Q: What does PBEsol give for the (110) Zn₂MgTe₃ surface (C222₁, no. 20) (17.7 Å thick layer)?
A: The surface energy per unit area is 0.43 J/m².

Task: estimate the PBEsol result for the (001) RhGe surface (Pnma, no. 62) (12.9 Å thick layer).
Answer: surface energy per unit area 1.82 J/m²

Task: estimate the HSE06 result for the (11-20) Al₃CuNi surface (R3m, no. 160) (6.9 Å thick layer) (remark: doubtful: it includes the strain energy of another functional's geometry).
Answer: surface energy per unit area 1.39 J/m²

Q: What does LDA give for the (001) PbLa surface (I4₁/amd, no. 141) (22.1 Å thick layer) (remark: doubtful: it includes the strain energy of another functional's geometry)?
A: The surface energy per unit area is 0.66 J/m².

Q: What does HSE06 give for the (010) ordered LaGa₀.₅Al₂.₅ surface (Amm2, no. 38) (6.6 Å thick layer) (remark: doubtful: it includes the strain energy of another functional's geometry)?
A: The surface energy per unit area is 1.25 J/m².

Task: estimate the r2SCAN result for the (010) ordered Mg₀.₄Cd₀.₄Hg₀.₂S surface (Cm, no. 8) (8.2 Å thick layer).
Answer: surface energy per unit area 0.49 J/m²

Task: estimate the PBEsol result for the (100) surface of La4SSe5 (Immm) (6.5 Å film).
Answer: surface energy per unit area 0.91 J/m²

Task: estimate the HSE06 result for the (11-20) GaCu₂NiSc₄ surface (R-3m, no. 166) (4.5 Å thick layer) (remark: doubtful: it includes the strain energy of another functional's geometry).
Answer: surface energy per unit area 1.33 J/m²

Q: What does PBEsol give for the (010) surface of MgSn5Te6 (C2/m) (6.6 Å film)?
A: The surface energy per unit area is 0.48 J/m².

Task: estimate the PET-OMat-S (machine-learned potential) result for the (001) surface of Sc2SbSe (Pnma) (6.7 Å film).
Answer: surface energy per unit area 1.03 J/m²

Q: What does PET-OMat-S (machine-learned potential) give for the (101) NiTiSi₂ surface (P4/nmm, no. 129) (9.8 Å thick layer)?
A: The surface energy per unit area is 1.89 J/m².

Q: What does r2SCAN give for the (110) surface of MoCu5 (P4/mmm) (3.6 Å film)?
A: The surface energy per unit area is 1.88 J/m².

Task: estimate the r2SCAN result for the (100) AgSbS₂ surface (P2/c, no. 13) (9.8 Å thick layer).
Answer: surface energy per unit area 0.17 J/m²

Task: estimate the r2SCAN result for the (110) GaCoRuGe surface (F-43m, no. 216) (6.2 Å thick layer).
Answer: surface energy per unit area 1.29 J/m²

Q: What does r2SCAN give for the (11-20) AlCu₆ surface (R-3m, no. 166) (6.5 Å thick layer)?
A: The surface energy per unit area is 1.55 J/m².

Q: What does HSE06 give for the (001) PtBa₄P surface (C2/c, no. 15) (9.5 Å thick layer) (remark: doubtful: it includes the strain energy of another functional's geometry)?
A: The surface energy per unit area is 0.27 J/m².

Task: estimate the PBEsol result for the (110) surface of CdZnTe2 (Pmc21) (7.7 Å film).
Answer: surface energy per unit area 0.25 J/m²

Q: What does rev-vdW-DF2 give for the (100) Sn₂Zn₂Sr surface (P2₁/m, no. 11) (4.7 Å thick layer) (remark: doubtful: it includes the strain energy of another functional's geometry)?
A: The surface energy per unit area is 0.64 J/m².

Q: What does LDA give for the (11-20) surface of CsAgTeCl6 (P312) (10.4 Å film) (remark: doubtful: it includes the strain energy of another functional's geometry)?
A: The surface energy per unit area is 0.30 J/m².

Q: What does PBEsol give for the (110) surface of Cu2CdSiS2Te2 (Fmm2) (8.6 Å film)?
A: The surface energy per unit area is 0.51 J/m².

Task: estimate the MACE-MPA-0 (machine-learned potential) result for the (110) BiFeBa₂O₆ surface (Fm-3m, no. 225) (11.7 Å thick layer) (remark: not the ground state).
Answer: surface energy per unit area 1.19 J/m²

Q: What does HSE06 give for the (100) ordered Hf₀.₅Zr₀.₅N surface (Pmmn, no. 59) (14.1 Å thick layer) (remark: doubtful: it includes the strain energy of another functional's geometry)?
A: The surface energy per unit area is 2.61 J/m².

Task: estimate the r²SCAN+SOC result for the (111) surface of L12 TaRh3 (Pm-3m) (6.7 Å film).
Answer: surface energy per unit area 2.66 J/m²

Task: estimate the PBEsol result for the (100) Zn₂Sr₅ surface (C2/c, no. 15) (9.1 Å thick layer).
Answer: surface energy per unit area 0.46 J/m²